According to RPBE ΔSCF on r2SCAN+rVV10 geometries, an N atom (in H4NSi2; bonded to 2 Si, and to Ta of the surface) of reacted trisilylamine (split into SiH2 (on N and Ta), 3 × H (on Ta) and H4NSi2 (on N and Ta)) on bare cubic TaN(100), distorted (coverage 0.65 per nm²) (remark: not checked against measurements; the thin slab distorts; the surface is metastable, as it has a lower form; the slab is probably too thin, so it may be 0.4 eV off; other products may be lower) has a shift in N 1s core ionisation energy (binding energy plus adsorbate-free surface work function) relative to nitrogen attached to 3 Si in SiH3(NSi2H6) gas of -3.54 eV.
At the LAK on r2SCAN geometries level, an O vacancy holding two H (charge +1; as H2; the missing O was bonded to 3 Ga; nearest metals Ga at 1.9 Å, Ga at 2.4 Å, Ga at 2.8 Å, Ga at 3.0 Å and Ga at 3.2 Å) in a-InGaZnO (In:Ga:Zn = 1:4:1) (remark: not checked against measurements; a learned potential made the glass; this form is never the stable one in HSE06) shows a standard deviation of the complete electron paramagnetic resonance line shape from hyperfine coupling to indium, gallium and hydrogen nuclei of 145.1 mT, a square root of the second central moment of the full EPR spectrum due to In, Ga and H hyperfine interactions without the nucleus contributing most of 10.3 mT and a spin participation number divided by the number of atoms in the cell (N ≈ 170) of 0.023.